Q: What does DFT (r2SCAN) give for LaZn2GaGe (space group P4/nmm)?
A: The bulk modulus B is 81 GPa.